{"formula": "barium hexafluorozirconate", "sg": "Fm-3m", "xc": "WC", "computed VBM–CBM gap [eV]": 7.12}
{"formula": "D03 Cu3Sn", "case": "external pressure of 8 GPa", "xc": "DFT-PBEsol", "mean density of states in a window of roughly ±0.2 eV centred on EF [states/eV per atom]": 0.201, "average vF [10⁵ m/s]": 12.79}